F-43m InAs(100) on P-4m2 AlInAs2(001) [zincblende (100)], fit 4 | HSE06 hybrid DFT (remark: not checked against measurements) | valence band step from AlInAs2 to InAs: 0.18 eV | conduction band step from AlInAs2 to InAs: -0.95 eV
orthorhombic barium chloride (101) deposited on orthorhombic Cu3AsS4(110) | r²SCAN+rVV10 with HSE06 band edges | valence band step from Cu3AsS4 to BaCl2: -2.60 eV | conduction band step from Cu3AsS4 to BaCl2: 2.68 eV
orthorhombic indium oxyfluoride (100) deposited on tetragonal digallium pentatelluride (101) | r²SCAN+rVV10 with HSE06 band edges | valence band step from Ga2Te5 to InOF: -2.60 eV | conduction band step from Ga2Te5 to InOF: -0.95 eV
cubic zinc selenide (110) deposited on tetragonal zinc germanium arsenide (110) | r²SCAN+rVV10 with dielectric-dependent hybrid r²SCAN band edges (remark: not checked against measurements) | valence band step from ZnGeAs2 to ZnSe: -1.22 eV | conduction band step from ZnGeAs2 to ZnSe: 0.55 eV
cubic copper(I) chloride (100) deposited on cubic gallium phosphide (100), fit 2 | HSE06 hybrid DFT (remark: this method missed its lab check) | valence band step from GaP to CuCl: 0.36 eV | conduction band step from GaP to CuCl: 0.50 eV
R-3m CaCN2(01-12) on Fdd2 Ag2O3(010) | r²SCAN+rVV10 with HSE06 band edges | valence band step from Ag2O3 to CaCN2: 0.63 eV | conduction band step from Ag2O3 to CaCN2: 3.79 eV
tetragonal silver zinc tin sulfide (001) deposited on titanium dioxide (112) [I4_1/amd] | r²SCAN+rVV10 with HSE06 band edges | valence band step from TiO2 to Ag2ZnSnS4: 2.87 eV | conduction band step from TiO2 to Ag2ZnSnS4: 0.60 eV
Fm-3m CeO2(110) on I-42d CuBSe2(101) | r²SCAN+rVV10 with HSE06 band edges | valence band step from CuBSe2 to CeO2: -2.46 eV | conduction band step from CuBSe2 to CeO2: -1.33 eV
orthorhombic AlGaN2(100) [wurtzite (11-20)] deposited on cubic copper niobium sulfide (110) | r²SCAN+rVV10 with HSE06 band edges | valence band step from Cu3NbS4 to AlGaN2: -0.73 eV | conduction band step from Cu3NbS4 to AlGaN2: 1.08 eV
cubic indium antimonide (110) deposited on rhombohedral potassium lutetium sulfide (0001) | r²SCAN+rVV10 with HSE06 band edges | valence band step from KLuS2 to InSb: -0.37 eV | conduction band step from KLuS2 to InSb: -3.56 eV
F-43m ZnSe(110) on P63/mmc WSe2(0001) | r²SCAN+rVV10 with HSE06 band edges | valence band step from WSe2 to ZnSe: -0.98 eV | conduction band step from WSe2 to ZnSe: -0.05 eV
triclinic HZO(110) [baddeleyite (110)] deposited on rhombohedral lithium niobate (11-20) | r²SCAN+rVV10 with HSE06 band edges | valence band step from LiNbO3 to HfZrO4: 0.60 eV | conduction band step from LiNbO3 to HfZrO4: 0.93 eV
hafnium oxide (010) [Pbca] deposited on monoclinic lanthanum disilicate (011) | r²SCAN+rVV10 with HSE06 band edges | valence band step from La2Si2O7 to HfO2: -1.99 eV | conduction band step from La2Si2O7 to HfO2: -2.93 eV
F-43m CdS(110) on F-43m CdSe(110), fit 2 | HSE06 hybrid DFT (remark: this method missed its lab check) | valence band step from CdSe to CdS: -0.55 eV | conduction band step from CdSe to CdS: 0.17 eV
tetragonal bismuth oxyselenide (112) deposited on hexagonal InGaO3(0001) | r²SCAN+rVV10 with HSE06 band edges | valence band step from InGaO3 to Bi2O2Se: 1.95 eV
tetragonal AlInAs2(100) [zincblende (110)] deposited on tetragonal zinc tin phosphide (110) | HSE06 hybrid DFT (remark: not checked against measurements) | valence band step from ZnSnP2 to AlInAs2: 0.24 eV | conduction band step from ZnSnP2 to AlInAs2: -0.07 eV